formula; case; theory; remark; polar displacement in the film's middle as a share of the bulk's (along the bulk's direction) [%]; polar displacement of the cations relative to the anions in the film's middle (in-plane magnitude) [Å]; polar displacement of the cations relative to the anions in the film's middle (toward the positive face) [Å]
freestanding HfO2 membrane with (011) faces and 8 cation layers, derived from the polar oIII polymorph (Pca2_1); polar axis ∥ c, double-sided HCl adsorption at 3 per 37 Å² per face; r²SCAN+rVV10; "not checked against measurements; it may have no barrier to the lower form; only metastable"; 51; 0.150; 0.055